Computed values

crystal & space group & theory & interband ε2 at 3 eV & interband ε2 at 5 eV \\
\hline
platinum aluminum germanide Pt8Al2Ge & C2/m & r²SCAN & 13 & 7.3 \\